Q: What does HSE06 ΔSCF on r2SCAN geometries give for Li on Zn's site next to a vacancy of O in InGaZnO4 (P2/m) (Ga and Zn ordered in rows, charge -1, on the O site with 1 Zn at 1.98 Å and 3 In at 2.15 to 2.17 Å, atom: Li with 4 O at 1.92 to 2.05 Å, part of the defect) (remark: such values missed their lab check, which had only other elements)?
A: The Li 1s core-level binding energy shift relative to substitutional Li on the Zn site in charge state -1 is 0.24 eV.